## Ti3Sn [Pm-3m]
PBEsol+DMFT results
largest local d moment surviving at long times in the paramagnet: 0.364 μB
max. instantaneous d moment: 1.698 μB

## NaLaNiWO6 [P21/m, monoclinic]
PBEsol+DMFT results
largest local d moment surviving at long times in the paramagnet: 1.826 μB
max. instantaneous d moment: 1.881 μB

## Cs4CrSe3S [Cm, monoclinic]
PBEsol+DMFT results
largest local d moment surviving at long times in the paramagnet: 2.201 μB
max. instantaneous d moment: 2.637 μB

## Fe4Ge [I4/m, tetragonal], (110)-oriented surface, film thickness 4.4 Å
PBEsol+DMFT results
largest local d moment surviving at long times in the paramagnet: 2.380 μB
max. instantaneous d moment: 2.645 μB